{"formula": "amorphous In-Ga-O with In:Ga = 1:5", "case": "O atom (neighbours Ga at 1.86 Å (which has 4 O), Ga at 1.90 Å (5 O), Ga at 1.90 Å (5 O)), defect-free, quenched sample 6", "xc": "r2SCAN ΔSCF", "remark": "not checked against measurements; a learned potential made the glass", "core-level O 1s binding-energy shift (relative to its element's mean in the defect-free film) [eV]": 0.05}
{"formula": "amorphous In-Ga-Zn oxide (In:Ga:Zn = 1:2:1)", "case": "O atom (neighbours Ga at 1.83 Å (which has 4 O), Zn at 1.97 Å (5 O), In at 2.05 Å (5 O); 3.6 Å from the defect) at an O vacancy (charge 0; the missing O was bonded to 2 Ga and 2 Zn; nearest metals Ga at 1.3 Å, Zn at 1.8 Å, Zn at 2.0 Å, Ga at 2.4 Å and Ga at 3.2 Å)", "xc": "r2SCAN ΔSCF", "remark": "not checked against measurements; a learned potential made the glass; includes a lasting rearrangement of the glass", "core-level O 1s binding-energy shift (relative to its element's mean in the defect-free film) [eV]": 0.19}
{"formula": "tetragonal HfO₄Si", "sg": "I4₁/amd", "case": "F_{O}-V_{Hf}, charge -3, atom: O with 1 Si at 1.58 Å and 1 Hf at 2.05 Å, 2.2 Å from the defect", "xc": "PBEsol ΔSCF on r2SCAN geometries", "remark": "such values missed their lab check", "core-level O 1s binding-energy shift (relative to the perfect crystal) [eV]": -2.11}
{"formula": "baddeleyite-type HfO₂", "case": "Ba_{Hf}-Sr_{Hf}, charge -2, on the O site with 3 Hf at 2.04 to 2.14 Å, atom: O with 1 O at 1.48 Å, 1 Hf at 2.09 Å, 1 Ba at 2.62 Å and 1 Sr at 2.88 Å, part of the defect", "xc": "HSE06 ΔSCF on r2SCAN geometries", "remark": "such values missed their lab check", "core-level O 1s binding-energy shift (relative to the mean over O's sites in the perfect crystal) [eV]": 2.06}
{"formula": "InGaZnO₄ (amorphous, bare surface)", "case": "O atom (bonded to C, and to Zn of the surface) of intact adsorbed dicobalt hexacarbonyl tert-butylacetylene, coverage 0.86 per nm²", "xc": "r2SCAN ΔSCF on r2SCAN+rVV10 geometries", "remark": "not checked against measurements; one small patch, and a learned potential made the glass", "core-level O 1s binding-energy shift (relative to O bonded to C in gaseous CCTBA) [eV]": 0.16}
{"formula": "amorphous Ta2O5 with 4.7 OH per nm²", "case": "O atom (in C3H8AlO2; bonded to C and Al; accepting an H bond from O) of the adsorbed product of the step O-AlMe(OiPr)* + H2O → O-Al(OH)(OiPr)* + CH4 (earlier: AlMe2(OiPr) monomer binds at O-H and loses Me as CH4), coverage 0.79 per nm²", "xc": "r2SCAN ΔSCF on r2SCAN+rVV10 geometries", "remark": "not checked against measurements; one small patch, and a learned potential made the glass; the surface is metastable, as it has a lower form; the product may have lower forms", "core-level O 1s binding-energy shift (relative to O bonded to C and Al in gaseous AlMe2(OiPr)) [eV]": -1.08, "initial-state part of the O 1s shift (relative to O bonded to C and Al in gaseous AlMe2(OiPr)) [eV]": -0.16, "final-state (screening) part of the O 1s shift (relative to O bonded to C and Al in gaseous AlMe2(OiPr)) [eV]": -0.92}
{"formula": "Si0.5Ge0.5(100)-(2×1), with one H on each dimer atom", "case": "O atom (in C9H21O3Ti; bonded to C and Ti; one of 3 alike) of the adsorbed product of the step Si-H* + Ti(OiPr)4 → Si-Ti(OiPr)3* + iPrOH, coverage 0.82 per nm²", "xc": "HSE06 ΔSCF on r2SCAN+rVV10 geometries", "remark": "not checked against measurements; one random arrangement of the alloy; the product may have lower forms", "core-level O 1s binding-energy shift (relative to O bonded to C and Ti in gaseous Ti(OiPr)4) [eV]": -0.30}
{"formula": "hexagonal GeO₂", "case": "Al_{Ge}-Hᵢ, charge 0, atom: O with 1 H at 0.99 Å, 1 Ge at 1.82 Å and 1 Al at 1.89 Å, 1.0 Å from the defect", "xc": "HSE06 ΔSCF on r2SCAN geometries", "remark": "such values missed their lab check", "core-level O 1s binding-energy shift (relative to the perfect crystal) [eV]": 2.09}